First-principles data

MS2 predicts that Al-site Cd in Sc₄AlN₅ (#166) (1 in every 4 substituted) (remark: doubtful: it includes the strain energy of another functional's geometry) has a ΔE_sub of 5.34 eV. TPSS gives S-site Sb (site 1 of 5) in ZnS (#8) (1 in every 15 substituted) (remark: doubtful: it includes the strain energy of another functional's geometry) a ΔE_sub of 3.11 eV. optB88-vdW gives Mo-site Nb in TaMoS₄ (#187) (1 in every 4 substituted) (remark: doubtful: it includes the strain energy of another functional's geometry) a ΔE_sub of -0.74 eV. PBE predicts that Si-site Ge in ZrSi₂ (#70) (1 in every 24 substituted) has a ΔE_sub of 0.09 eV. PBEsol gives Si substituting for Ga (site 2 of 2) in Sc3InGa2N6 (Cm) (1 in 4) a ΔE_sub of -0.25 eV. PET-OMat-S (machine-learned potential) gives W-site vanadium in a sheet of WS₂ (1 in every 12 substituted) a ΔE_sub of -0.44 eV. PBEsol gives Ga-site Zn in Sc₂GaAlO₆ (#146) (1 in every 4 substituted) a ΔE_sub of 3.02 eV. MS2 predicts that Au-site In in beta-Ti₃Au (1 in every 8 substituted) (remark: doubtful: it includes the strain energy of another functional's geometry) has a ΔE_sub of 0.78 eV. PBE+D3(BJ) predicts that Te-site As (site 2 of 2) in Mo₂SSe₂Te (#156) (1 in every 6 substituted) has a ΔE_sub of 0.34 eV. r2SCAN gives Ni-site Pt (9-fold site) in Ni₂Al₅ (#194) (1 in every 8 substituted) a ΔE_sub of -0.75 eV. PBE+D3(BJ) predicts that C-site N in wurtzite SiC (1 in every 18 substituted) (remark: doubtful: it includes the strain energy of another functional's geometry) has a ΔE_sub of 0.38 eV. PBE predicts that Pd-site Pt in delta-Pd₂Al₃ (1 in every 12 substituted) has a ΔE_sub of -0.58 eV. PBE gives Ga substituting for Al in fluorite-type PtAl2 (Fm-3m) (1 in 16) a ΔE_sub of 0.45 eV. PBE+D3(BJ) gives Al-site Sn (site 3 of 3) in Ga₅Al₃Se₈ (#156) (1 in every 9 substituted) a ΔE_sub of 1.69 eV. MACE-MPA-0 (machine-learned potential) predicts that Y-site Zr in tetragonal YC₂ (1 in every 8 substituted) has a ΔE_sub of 0.54 eV. LDA predicts that O-site N in montroydite (HgO) (#62) (1 in every 16 substituted) (remark: doubtful: it includes the strain energy of another functional's geometry) has a ΔE_sub of 3.44 eV. LDA gives N-site S (site 1 of 5) in YSc₃AlN₅ (#160) (1 in every 15 substituted) (remark: doubtful: it includes the strain energy of another functional's geometry) a ΔE_sub of 1.49 eV. PBE+D4 predicts that Se substituting for P (site 2 of 3) in Al4P3As (R3m) (1 in 12) (remark: doubtful: it includes the strain energy of another functional's geometry) has a ΔE_sub of 0.67 eV. rev-vdW-DF2 gives Te substituting for Sb (next to 2 Ga and 2 In) in In2GaSb3 (Cm) (1 in 15) (remark: doubtful: it includes the strain energy of another functional's geometry) a ΔE_sub of -0.23 eV. PBE+D3(BJ) gives S-site Sb in NbWS₂Se₂ (#187) (1 in every 8 substituted) a ΔE_sub of 2.38 eV. PBEsol predicts that Sn-site Bi in SnSi₃Ge₄ (#156) (1 in every 4 substituted) has a ΔE_sub of 0.86 eV. PBE predicts that Sn-site In in rutile SnO₂ (#136) (1 in every 8 substituted) (remark: doubtful: it includes the strain energy of another functional's geometry) has a ΔE_sub of 1.86 eV. PET-OMat-S (machine-learned potential) predicts that C-site N (next to 1 Si and 3 Ti) in TiSiC₂ (#160) (1 in every 14 substituted) has a ΔE_sub of -2.96 eV. PW91 predicts that In-site Mg in InB₃P₂Sb₂ (#160) (1 in every 4 substituted) (remark: doubtful: it includes the strain energy of another functional's geometry) has a ΔE_sub of -0.99 eV. r²SCAN+rVV10 gives Ni-site Cu in MnNiTi₂O₆ (#146) (1 in every 4 substituted) (remark: doubtful: it includes the strain energy of another functional's geometry) a ΔE_sub of 1.28 eV. PBEsol predicts that Cd substituting for Ag (next to 9 Ag, 1 Bi, 3 Sb and 1 Sr) in SrAg4SbBi (R3m) (1 in 16) has a ΔE_sub of 0.16 eV. MACE-MPA-0 (machine-learned potential) predicts that Al-site Sn (site 5 of 6) in Al₆As₄PSb (#8) (1 in every 12 substituted) has a ΔE_sub of 0.87 eV. PBE gives Ge-site Bi in GeSi₇ (#38) (1 in every 4 substituted) (remark: doubtful: it includes the strain energy of another functional's geometry) a ΔE_sub of 1.56 eV. r2SCAN predicts that Ti-site Nb (site 2 of 2) in orthorhombic La₂Ti₂O₇ (#36) (1 in every 8 substituted) has a ΔE_sub of 1.94 eV. PBEsol gives Si-site Al (next to 1 Ge and 3 Si) in SiGe (#160) (biaxially strained by +0.5% in the (0001) plane ({111} in cubic notation), substituted fraction 1/16) (remark: doubtful) a ΔE_sub of 0.56 eV. PBE+D3(BJ) gives C substituting for P in CaCd2P2 (P-3m1) (1 in 12) (remark: doubtful: it includes the strain energy of another functional's geometry) a ΔE_sub of 3.79 eV. r2SCAN gives Re-site Cr in Re₂B (#140) (1 in every 16 substituted) (remark: doubtful: it includes the strain energy of another functional's geometry) a ΔE_sub of -0.35 eV.